A Nᵢ center in Mo (Im3̄m) was studied in r2SCAN + defect scattering theory, where its residual resistivity in the dilute limit equals 6.14 μΩ cm per at.%.
Within PBEsol + defect scattering theory, a Ti_Ni center in NiAl (Pm3̄m) (remark: not checked against measurements; it's magnetic in only some functionals) is found to have a residual resistivity in the dilute limit of 18.9 μΩ cm per at.%.
Within LAK + defect scattering theory, a Mg_Ti center in TiSi₂ (Fddd) (cell axes in order of increasing length a, b, c) (remark: not checked against measurements) is found to have a residual resistivity in the dilute limit (averaged over directions) of 28.9 μΩ cm per at.%.
Within RPBE + defect scattering theory, a Ge_Ru center in Ru (P6₃/mmc) is found to have a residual resistivity in the dilute limit (averaged over directions) of 7.78 μΩ cm per at.%.
Within PBEsol + defect scattering theory, a Mn_Ni center in NiSi (Pnma) (remark: not checked against measurements; the functionals differ widely) is found to have a residual resistivity in the dilute limit (averaged over directions) of 16.3 μΩ cm per at.%.
Off-center N on W's site in W₅Si₃ (I4/mcm) (W at the 16k position) was studied in r2SCAN + defect scattering theory (remark: not checked against measurements; spin-orbit coupling would change it; another form has nearly the same energy), where its residual resistivity in the dilute limit (averaged over directions) equals 51.7 μΩ cm per at.%, its residual resistivity in the dilute limit (along a) equals 50.6 μΩ cm per at.% and its residual resistivity in the dilute limit (along c) equals 54.0 μΩ cm per at.%.
A Ge_Si center in PtSi (Pnma) was studied in LAK + defect scattering theory (remark: not checked against measurements; the crystal distorts easily, so it may depend on the cell), where its residual resistivity in the dilute limit (averaged over directions) equals 1.20 μΩ cm per at.%.
A Pt_Cu center in CuAl₂ (I4/mcm) was studied in PBEsol + defect scattering theory (remark: not checked against measurements), where its residual resistivity in the dilute limit (averaged over directions) equals 2.04 μΩ cm per at.%.
Off-center Cl on Pt's site in PtAl (P2₁3) was studied in LAK + defect scattering theory (remark: not checked against measurements; only the initial slope, as a whole at.% may add far less), where its residual resistivity in the dilute limit equals 278 μΩ cm per at.%.
Within LAK + defect scattering theory, Sb on Sc's site in Al3Sc (Pm-3m) (remark: not checked against measurements) is found to have a residual resistivity in the dilute limit of 10.3 μΩ cm per at.%.
Interstitial Ni in Ni2Si (Pnma) was studied in RPBE + defect scattering theory (remark: not checked against measurements; a host atom left its site as it relaxed; may depend on the cell's size; another form has nearly the same energy), where its residual resistivity in the dilute limit (averaged over directions) equals 32.9 μΩ cm per at.%.
Within r2SCAN + defect scattering theory, an Oᵢ center in TiSi (Pnma) (remark: not checked against measurements; only the initial slope, as a whole at.% may add far less) is found to have a residual resistivity in the dilute limit (averaged over directions) of 44.8 μΩ cm per at.%, a residual resistivity in the dilute limit (along a) of 45.9 μΩ cm per at.%, a residual resistivity in the dilute limit (along b) of 41.6 μΩ cm per at.% and a residual resistivity in the dilute limit (along c) of 47.0 μΩ cm per at.%.
Off-center W on Si's site in ZrSi2 (Cmcm) (the 4c Si site whose nearest neighbor is Si at 2.39 Å) was studied in RPBE + defect scattering theory (remark: not checked against measurements), where its residual resistivity in the dilute limit (averaged over directions) equals 36.8 μΩ cm per at.%.
Off-center F on Co's site in CoSi (P2₁3) was studied in RPBE + defect scattering theory (remark: not checked against measurements; only the initial slope, as a whole at.% may add far less; may not be converged with the cell's size), where its residual resistivity in the dilute limit equals 762 μΩ cm per at.%.
Within r2SCAN + defect scattering theory, Al on Ru's site in RuAl (Pm-3m) (remark: not checked against measurements) is found to have a residual resistivity in the dilute limit of 7.15 μΩ cm per at.%.
Within PBEsol + defect scattering theory, Pd on Ta's site in Ta (Im-3m) is found to have a residual resistivity in the dilute limit of 2.89 μΩ cm per at.%.